Calculated properties

When Cl trapped at a vacancy of Ti in TiSi2 [Cmcm] (Cl next to 8 Si) is calculated with r2SCAN (remark: rough, from a coarse k-mesh), the Ω_rel is 13.6 Å3. We ran HSE06 on the (In_Hf + N_O) complex in baddeleyite-type HfO2 (charge +3, spin 1/2, on the O site with 3 Hf at a mean 2.08 Å, about C1 symmetry, nucleus: O with 4 Hf at 2.11 to 2.26 Å, 2.52 Å from the atom with the most spin) and found that its a_iso(¹⁷O) is -9.66 MHz, its anisotropic part b of the ¹⁷O hyperfine interaction (A∥ = a_iso + 2b) is -3.28 MHz, its ¹⁷O quadrupolar coupling constant CQ is -1.09 MHz, its EFG asymmetry parameter η is 0.63, its net spin within the atom's Voronoi cell is 0.018 electrons and its net s-electron spin within the atom's projector augmented-wave sphere is 0.001 electrons. We ran DD-r2SCAN on the (Be_Ga + v_As) complex in ZB GaAs (net spin 1 μB at charge -1 and 0 μB at charge -2) (remark: one charge is never the lowest (negative U); the pair isn't bound at some charges; such values missed their lab check) and found that its Franck-Condon photoionization energy for electron release from charge -2 is 0.66 eV and its vertical emission energy for recombination of a valence band hole with the defect in charge state -2 is 0.69 eV. We ran r2SCAN on an O atom (bonded to 2 In and 1 Ga; 3.38 Å from the defect) at an O vacancy (charge +2; the missing O was bonded to 3 In and 1 Ga; nearest metals In at 2.4 Å, In at 2.4 Å, In at 2.5 Å, Ga at 2.6 Å and Ga at 2.6 Å) in a-In–Ga–Zn–O with cation ratio In:Ga:Zn = 2:3:1 (remark: such values missed their lab check; a learned potential made the glass; includes a lasting rearrangement of the glass) and found that its ¹⁷O NMR quadrupolar coupling parameter C_Q is 5.58 MHz and its EFG asymmetry parameter η is 0.29. When the etch step (*Ge)(*GeH)2GeH + NF2(g) → (*Ge)(*GeH)2Ge• + NHF2(g) (NF2• taking H) on Ge(110), with one H on each top Ge atom (1.36 nm² cell) is calculated with r2SCAN+rVV10, the change Δp in the outward component of the cell's electric dipole moment from the starting surface to the activated complex is -0.20 e Å, the TS Hirshfeld charge (reacting Ge atom) is 0.03 e, the TS Hirshfeld charge (reacting H atom) is -0.04 e, the TS Hirshfeld charge (reacting N atom) is 0.10 e and the Δμ⊥ per cell (outward positive, post-step minus pre-step surface, any gas product gone) is -0.02 e Å. We ran RPBE + harmonic transition-state theory on rescaled r2SCAN geometries and vibrations on Br interstitial migration in Pt [Fm-3m, no. 225] (under 1 bar of Br2, as if the solution stayed dilute and no compound formed) (remark: not checked against measurements; run without spin, though r2SCAN would give the crystal moments; the small cell strains the interstitial, raising its energy; the small cell strains the saddle, raising its energy) and found that its base-10 logarithm of the permeability in atoms per meter per second at 100 °C is -77.7, its base-10 logarithm of the permeability in atoms per meter per second at 400 °C is -35.3 and its base-10 logarithm of the permeability in atoms per meter per second at 800 °C is -15.6. When the reaction O-Sb(OEt)2* + Te(SiMe3)2 → O-Sb(OEt)(Te(SiMe3))* + SiMe3(OEt) (ligand swap with a co-reactant; following O-H* + Sb(OEt)3 → O-Sb(OEt)2* + EtOH; the grafted Sb is bonded to one O of the surface) on α-cristobalite SiO2(101) with 4.9 single silanols per nm² (1.63 nm² cell) is calculated with r2SCAN+rVV10, the r(Sb-Te), bond formed, in the product geometry is 2.76 Å. We ran r2SCAN on Zr diffusion along the fcc Cu Σ3[1-10](112) STGB (remark: this method missed its lab check) and found that its activation energy for diffusion along [1-10] (including any defect formation energy) is 1.12 eV, its activation energy for diffusion along [11-1] (including any defect formation energy) is 1.75 eV, its activation energy difference relative to bulk diffusion, along the easiest direction is -0.43 eV and its lowest grain-boundary diffusion activation energy relative to bulk, including the segregation energy is -1.14 eV. When the bond-breaking step that turns adsorbed AlH3Cl into adsorbed AlH3 plus chlorine adatom on Al/Ru-terminated RuAl(110) is calculated with r2SCAN+rVV10//rev-vdW-DF2 (remark: this method puts whole depositions too far uphill; the slab's lower magnetic state isn't used), the ΔE_rxn (species adsorbed separately) is -0.27 eV. When the (Hf_Al + v_O) complex in α-Al2O3 (in its lowest form at each charge) is calculated with HSE06 (remark: the supercell may bias an open shell's anisotropy; not checked against measurements), the dE_f/dε for biaxial strain in the (001) plane, tension positive, q = 0 is -202 meV/%, the strain derivative of the defect formation energy for uniaxial stress along [100] (tensile strain positive), charge state 0, minimum over defect orientations is -89 meV/% and the strain sensitivity of the defect formation energy under [100] uniaxial tensile stress, signed maximum over orientations (q = 0) is -34 meV/%. We ran BEEF-vdW on rescaled rev-vdW-DF2 geometries on Rh in place of one Ta atom 1.2 Å below the Si-terminated TaSi2(10-12) surface (remark: the same calculation in rev-vdW-DF2 missed its lab check on pure metals) and found that its Rh-for-Ta substitution energy vs. solid rhodium and tantalum is -0.13 eV and its solute segregation energy (zero at the corresponding site 4.2 Å deep, negative where this site is more stable) is -1.04 eV. When the aqueous cleavage of the Si-H bond of SiH(GeH3)(OH)-H (a cluster model of SiGe) by HF (3 further explicit waters, etchant at 1 mol/L, associative path) is calculated with ωB97M-V/SMD//B3LYP-D4 (remark: this method missed its lab check; the change with temperature is unreliable), the free energy of activation ΔG_act (80 °C, max. rise from reactants or any prior minimum) is 77.4 kJ mol⁻¹ and the log10(k_Eyring/s⁻¹) per bond at 80 °C with 1 mol/L etchant is 1.4. When Zn_Si in zinc-blende Si0.5Ge0.5 (an ordered alloy, charge -1, spin 1/2, about Cs symmetry, nucleus: Si with 4 Ge at 2.40 to 2.41 Å, 6.08 Å from the atom with the most spin) is calculated with r2SCAN on HSE06 geometries (remark: probably depends on the cell's size), the net spin within the atom's Voronoi cell is 0.023 electrons. We ran transition-state theory with Eckart tunneling on PBE0-D3(BJ)//ωB97X-D3(BJ) on the gas-phase ligand-exchange reaction (C5H5)Mo(CO)2(C3H5) + AlH(CH3)2 → (C5H5)Mo(CO)2H + Al(CH2CHCH2)(CH3)2 (remark: not checked against measurements) and found that its log₁₀ of the rate coefficient in cm³ molecule⁻¹ s⁻¹ at 100 °C in the high-pressure limit is -26.6, its log₁₀ of the rate coefficient in cm³ molecule⁻¹ s⁻¹ at 200 °C in the high-pressure limit is -23.2, its log₁₀ of the rate coefficient in cm³ molecule⁻¹ s⁻¹ at 300 °C in the high-pressure limit is -21.7 and its log₁₀ of the rate coefficient in cm³ molecule⁻¹ s⁻¹ at 400 °C in the high-pressure limit is -20.7. We ran HSE06 on an Al atom (bonded to 4 O at 1.73 to 1.85 Å; 1.9 Å from the defect's centre; 0.9 Å into the amorphous Al2O3 from the interface) at an O vacancy (charge +2; 0.1 Å into the amorphous Al2O3 from the interface) in a stack of In2O3(001) (bixbyite, Ia-3) with an amorphous Al2O3 overlayer (remark: one small model of the interface; includes a wider rearrangement of the stack) and found that its net charge on Al from ground-state IAO population analysis is 1.34 e. When Rh on Hf's site in HfZrO4 [Pc] (polar orthorhombic phase, Hf and Zr in alternate (001) planes, charge 0, spin 1/2, about C1 symmetry, nucleus: Zr with 7 O at 2.08 to 2.30 Å, 3.65 Å from the atom with the most spin) is calculated with PBEsol on HSE06 geometries (remark: not checked against measurements), the e²qQ/h (⁹¹Zr) is 25.9 MHz. We ran r2SCAN on interstitial Cu near the interface of amorphous HfO2 on amorphous InGaZn4O7 (1.7 Å into the amorphous InGaZn4O7 from interface 2, bonded to 4 O at charge +3, bonded to 3 O + 2 Zn at charge +1) (remark: one site in one model; the glass itself may hold the carrier; includes a wider rearrangement of the stack; the defect moves or rebonds away from this site; its depth differs with its charge) and found that its Et − Ev (+3/+2), a-InGaZn4O7 is 0.27 eV. When the ligand transfer F* + AlCl(CH3)2 → Cl* + AlF(CH3)2, which hands Cl to a top Al atom (originally bonded to 5 F; already with 2 Cl in place of as many F) on α-AlF3(01-12) at its fivefold-coordinated site (1.92 nm² cell) is calculated with RPBE//r2SCAN+rVV10 (remark: not checked against measurements; other bonds change too; the ligand ends on another atom), the reaction energy at infinite separation of both reactants and products is 0.82 eV and the desorption energy (E_des) of the gas-phase product is -0.23 eV. When N_O accompanied by added H near the interface of an a-SiO2 layer on a-InGaZnO4 (model #2) (1.5 Å into the amorphous InGaZnO4 from interface 1) is calculated with HSE06 (remark: one site in one model; a metastable level; the glass itself may hold the carrier; the passivant doesn't stay bonded at the defect; a nearby site is lower; a lower state of another sort isn't counted; includes a wider rearrangement of the stack; an unsure charge correction; its depth differs with its charge; this method missed its lab check), the Et − Ev (+5/+4), a-InGaZnO4 is 2.20 eV. We ran HSE06 (relaxed in HSE06) on interstitial H in amorphous In-Sn oxide (In:Sn = 9:1) (Fermi level at the conduction band minimum, against ½H2) (remark: a learned potential made the glass; not checked against measurements) and found that its site-to-site variation (standard deviation) of ΔHf for the defect with charge +1 is 0.17 eV and its standard deviation of the formation energy over sites in charge state -1 (only hydride configurations counted for charge -1) is 0.29 eV. We ran r2SCAN-D4//ωB97X-D3(BJ) on the reactant complex of the gas-phase protolysis RhF6 + CH3C(O)OH → Rh(CH3C(O)O)F5 + HF (quartet) (remark: not checked against measurements) and found that its enthalpy minus the summed enthalpies of the isolated reactants, all at 298 K is -50.7 kJ mol⁻¹. When the reaction P-O + H2S → P-SH + H-O of one molecule with one P-O bond in B/P co-doped amorphous silica (3 B and 2 P per 14 Si, Si28B6P4O75 supercell) (at one 1.57 Å bond picked as typical, with the attacked P bonded to 4 O, and the leaving O to 1 P and 1 Si at an angle of 123° to the bond) is calculated with rev-vdW-DF2 on r2SCAN+rVV10 geometries (remark: the same calculation in r2SCAN+rVV10 missed its lab check on reaction energies; the glass is a bond-switching model), the reaction energy relative to the gas-phase molecule and the pristine glass (negative = exothermic) is 0.48 eV. We ran r2SCAN+rVV10 on one Br atom on free-standing graphene with a divacancy rebuilt as three pentagons and three heptagons (remark: bonds of the sheet break open; the atom probably desorbs more easily than it passes) and found that its zero-point vibrational correction to the crossing barrier from the adsorbed minimum is 0.03 eV. We ran HSE06+rVV10 on r2SCAN+rVV10 geometries on Re adatom on a free-standing GaS monolayer containing a single top-layer S vacancy (remark: not checked against measurements; the top is a crossing of two electronic states; the highest hop lies on one face, not in the crossing; leaving the opening costs more) and found that its energy barrier for passing through the monolayer from its lowest-energy site is 6.12 eV.